Calculated properties

Formula & Case & Functional & Remark & Largest recoil energy imparted to any one oxygen atom of the target [eV] & Largest recoil energy imparted to any one silicon atom of the target [eV] & Largest recoil energy imparted to any one carbon atom of the target [eV] & Largest recoil energy imparted to any one hydrogen atom of the target [eV] \\
\hline
Si-CH3-capped amorphous SiO2 with 4.1 groups per nm² & one impact of a neutral 25 eV Kr atom, incident along the normal, on a line that passes 0.98 Å from H 1.2 Å above the top and 1.54 Å from H 1.4 Å above the top, slab at 0 K & r2SCAN molecular dynamics & the total energy wasn't well conserved; one trajectory, not a mean; a learned potential made the glass & 0.56 & 2.04 & 2.50 & 0.63 \\